Within CCSD(T)//ωB97X-D3(BJ), the gas-phase dissociative ionization e⁻ + WO2H2 → W(O)H2⁺ + O + 2 e⁻ (remark: not checked against measurements; some of this molecule's thresholds have a large triples correction) is found to have a thermochemical threshold energy at 0 K of 15.83 eV.
Ga on the N site in wurtzite GaN (charge +3, spin 1/2, about Cs symmetry, nucleus: N with 4 Ga at 1.85 to 1.97 Å, 3.49 Å from the atom with the most spin, mean of 2 alike) was studied in PBEsol on HSE06 geometries (remark: this charge is never the stable one), where its isotropic ¹⁴N hyperfine coupling a equals 5.79 MHz, its axial ¹⁴N hyperfine coupling b (A∥ = a + 2b) equals 1.47 MHz, its quadrupole coupling eQVzz/h of ¹⁴N equals 0.66 MHz and its net spin on the atom (in its Voronoi cell) equals 0.031 electrons.
cyclic CH(CH2CH3)CH2CH2CH2CH2CH2 adsorbed on the Mo(321) surface was studied in optB88-vdW//rev-vdW-DF2 (remark: the same calculation in rev-vdW-DF2 missed its lab check), where its adsorption energy (negative if bound) equals -1.02 eV and its formation energy (against CH4(g) and H2(g)) equals 3.99 eV.
Within ωB97X-D3(BJ), gaseous TaClBr2 (name: dibromochlorotantalum) (remark: a ground state's spin is unsure) is found to have a zero-point energy of 0.069 eV.